Calculated properties

Task: estimate the HSE result for W-site vanadium in ζ-Fe2N-type W2C (1/16 substitution).
Answer: density of states within about 0.4 eV of the Fermi level 0.376 states/eV per atom

Q: What does SCAN+rVV10 give for Ti3Nb2Al2(10-11) (R-3m) (thickness t = 7.6 Å)?
A: The surface energy is 2.51 J/m².

Task: estimate the GGA-PBEsol result for Zr-site Hf (Hf_Zr) (14-fold site) in ZrCoSi2 (Immm) (1/8 substitution) (remark: doubtful: it relaxed to a cell whose proportions differ from the given one's by over 8%).
Answer: substitution energy 0.33 eV

Q: What does vdW-DF-cx give for the (100) surface of Ba5Sr4 (I4/mmm) (14.3 Å film)?
A: The density of states within about 0.2 eV of the Fermi level is 0.786 states/eV per atom.

Q: What does HSE give for a film with its surfaces parallel to the (110) planes of YMnAu4 (about 8 Å thick, with palladium in place of the outermost gold)?
A: The calculated band gap is 0.00 eV.

Q: What does DFT-LDA give for Co5GeSi4 (P4/m)?
A: The density of states within about 0.2 eV of the Fermi level is 0.672 states/eV per atom.

Task: estimate the HLE17 result for Mg3ZrAu2 (Pmc21).
Answer: density of states within about 0.4 eV of the Fermi level 0.539 states/eV per atom

Task: estimate the mBEEF result for V3Cr5 (Im-3m) (remark: doubtful: it includes the strain energy of another functional's geometry).
Answer: energy of formation 0.09 eV per atom

Task: estimate the GGA-PBEsol result for C substituting for N (next to 1 In, 3 Sc and 2 Y) in YSc4InN6 (Pm) (1 in 12) (remark: doubtful).
Answer: net spin moment of the cell 0.210 μB and largest spin moment on one atom 0.071 μB

Task: estimate the r2SCAN+D3(BJ) result for Mo-site Na (Na_Mo) in 2H-MoSe2 (P6_3/mmc) (1/8 substitution).
Answer: lattice constant a 3.344 Å, lattice constant c 13.03 Å, mean distance from the doped site to its 6 nearest neighbours 2.693 Å and change in volume per atom 2.732 %

Q: What does r²SCAN give for neutral interstitial Lu (Lu_i) in YLuS3 (Cmcm) (supercell size: 30 atoms)?
A: The largest shift of a host atom is 0.226 Å.

Task: estimate the MACE-MPA-0 (machine-learned potential) result for a neutral Ti vacancy (V_Ti) (site 3 of 3) in RbTi5Se8 (C2/m) (28-atom simulation cell, with respect to the elemental phases).
Answer: defect formation energy 2.04 eV

Q: What does r²SCAN give for ordered Hf0.5Zr0.5Cu3 (R-3)?
A: The calculated band gap is 0.00 eV.

Task: estimate the GGA-PBEsol result for hexagonal YH3O3(0001) (thickness t = 7.0 Å).
Answer: ionization potential 5.62 eV

Q: What does r²SCAN give for the (101) surface of Tl2MnCl2Br4 (I4/mmm) (11.4 Å film)?
A: The net moment is 0.33 μB per atom.

Task: estimate the r2SCAN+SOC result for Y substituting for Sc (site 3 of 3) in Sc5ZrRu6 (C2/m) (1 in 10) (remark: doubtful: it includes the strain energy of another functional's geometry).
Answer: substitution energy 0.73 eV

Task: estimate the HSE result for a neutral Cl vacancy (V_Cl) (4-fold site) in Sc4BBrCl4 (C2/m) (supercell size: 30 atoms).
Answer: density of states within about 0.4 eV of the Fermi level 0.312 states/eV per atom

Q: What does HSE give for a neutral Ti-on-vanadium antisite defect (Ti_V) in VTiTaO6 (P4_2nm) (supercell size: 36 atoms)?
A: The net spin moment of the cell is 7 μB.

Task: estimate the r²SCAN result for the (010) surface of Pd4Ni2Ge2Si (Amm2) (5.4 Å film).
Answer: work function 4.65 eV

Q: What does r²SCAN give for a neutral C vacancy (next to 1 Ta and 5 Ti) in TaTi3C4 (Cmmm) (48-atom cell)?
A: The mean outward shift of the defect site's first shell of neighbours is 0.114 Å and the largest shift of a host atom is 0.122 Å.

Task: estimate the GGA-PBEsol result for BaPdP (P2_13).
Answer: density of states within about 0.4 eV of the Fermi level 0.424 states/eV per atom

Task: estimate the HSE result for Ni-site Fe (Fe_Ni) in ZrNi2In5 (C2/m) (1/8 substitution).
Answer: density of states within about 0.4 eV of the Fermi level 0.263 states/eV per atom, spin polarisation near the Fermi level -4.62 %, net spin moment of the cell 3.006 μB and largest spin moment on one atom 2.902 μB

Task: estimate the MACE-MPA-0 (machine-learned potential) result for O-site Se (Se_O) in ferroelectric LiTaO3 (R3c) (1/24 substitution).
Answer: substitution energy 6.22 eV

Q: What does SevenNet-0+D3(BJ) (machine-learned potential) give for ordered Hg0.6Zn0.4Te (R3m)?
A: The elastic constant C44 is 8.15 GPa, the Poisson's ratio (Hill average) is 0.406, the longitudinal speed of sound in a polycrystal is 2.790 km/s, the transverse speed of sound in a polycrystal is 1.108 km/s and the elastic Debye temperature is 117.6 K.

Task: estimate the r²SCAN result for Ba2Ag3PdZn4 (C222).
Answer: energy of formation -0.28 eV per atom

Task: estimate the GGA-PBEsol result for Sc5SiTe5 (C2/m).
Answer: density of states within about 0.4 eV of the Fermi level 0.293 states/eV per atom

Task: estimate the GFN1-xTB (tight binding) result for ordered Sn0.1Ge0.3Si0.6 (I-4m2).
Answer: calculated gap between filled and empty levels 0.116 eV

Q: What does HSEsol give for a neutral Al-on-Ni antisite defect (Al_Ni) in TiRuNiAl (F-43m) (supercell size: 32 atoms)?
A: The density of states within about 0.4 eV of the Fermi level is 0.512 states/eV per atom.

Q: What does r²SCAN give for SrFe2OS2 (Pmmn) (remark: not the ground state)?
A: The energy of formation is -1.48 eV per atom.

Task: estimate the RPA@r2SCAN result for Hf5Al (P-62m).
Answer: energy of formation -0.11 eV per atom

Task: estimate the rMS-RPBEl result for Sr-site K (K_Sr) (12-fold site) in Sr2Mg5Si3 (Cmm2) (1/6 substitution).
Answer: density of states within about 0.4 eV of the Fermi level 0.268 states/eV per atom

Q: What does r²SCAN give for a neutral Si vacancy (V_Si) (next to 8 Mo and 2 Ta) in TaMo4Si3 (C2/c) (supercell size: 32 atoms)?
A: The mean outward shift of the defect site's first shell of neighbours is -0.035 Å and the largest shift of a host atom is 0.138 Å.